First-principles data

Q: What does DFT (r2SCAN) give for the F-43m InP host with magnesium incorporated at 1.56% of the indium lattice positions (3.1×10²⁰ cm⁻³) (neutral impurity centers of point symmetry -43m, periodically repeated, lattice vectors from the r2SCAN+rVV10 pristine crystal) (remark: not checked against measurements)?
A: The mean nearest-neighbor distance of Mg is 2.513 Å, the displacement of Mg from the lattice site is 0.00 Å and the mean nearest-neighbor distance of the replaced atom in the undoped host is 2.549 Å.

Task: estimate the DFT (r2SCAN) result for R3m InGaZnO₄ with Mg substituted for 6.25% of the Zn atoms (7.7×10²⁰ cm⁻³) (crystal with Ga and Zn in separate layers, periodic array of neutral dopants, at the undoped r2SCAN lattice, site symmetry 3m) (remark: not checked against measurements).
Answer: mean nearest-neighbor distance of Mg 1.988 Å, shortest nearest-neighbor distance of Mg 1.986 Å, longest nearest-neighbor distance of Mg 1.995 Å, displacement of Mg from the lattice site 0.08 Å and mean nearest-neighbor distance of the replaced atom in the undoped host 1.987 Å